compound & case & theory & remark & excess energy per surface area (mean of both faces, relative to the crystal and free HCl and H2O at 0 K) [J/m²] & energy relative to the bulk monoclinic (P21/c) phase and free HCl and H2O at 0 K [meV per cation] \\
\hline
freestanding (101)-oriented Hf$_{0.5}$Zr$_{0.5}$O$_2$ thin film 8 cation layers thick, cut from the ferroelectric orthorhombic Pca2_1 phase & polar c axis, alternating Hf/Zr planes, 1 × (O → 2 Cl) per 37 Å² surface cell on each side & LDA on r2SCAN+rVV10 geometries & not checked against measurements; includes the effect of the field from its faces' net charge; it may have no barrier to the lower form; only metastable & 0.896 & 300.6 \\